Computed values

formula, space group, system, theory, remark, result
monoclinic hafnium dioxide, P2_1/c, complex formed by a C substitutional on O and a Ca substitutional on Hf, HSE06, the host may rearrange around Ca_Hf(0), pair binding energy for neutral defects (positive if bound) 5.11 eV
m-zirconium oxide, -, complex formed by a Si substitutional on Zr and a vacant O site, PBE0, -, pair binding energy for Si_{Zr}⁰ + Va_{O}²⁺ → (Si_{Zr}–Va_{O})²⁺ (positive if bound) 1.12 eV; pair binding energy for Si_{Zr}⁰ + Va_{O}⁰ → (Si_{Zr}–Va_{O})⁰ (positive if bound) 0.73 eV; pair binding energy for Si_{Zr}¹⁻ + Va_{O}⁰ → (Si_{Zr}–Va_{O})¹⁻ (positive if bound) 0.94 eV